We ran r²SCAN+rVV10 on Nb6Au7 in R-3m and found that its calculated E_gap is 0.0 eV.

When Ti6RhPd in Pm-3 is calculated with MACE-MPA-0 (machine-learned potential), the Voigt–Reuss–Hill shear modulus is 34.67 GPa, the VRH Young's modulus is 96.30 GPa, the elastic stiffness coefficient c11 is 178.8 GPa, the elastic stiffness coefficient c12 is 127.1 GPa, the elastic stiffness coefficient c44 is 42.19 GPa and the polycrystalline Poisson's ratio ν (Hill average) is 0.389.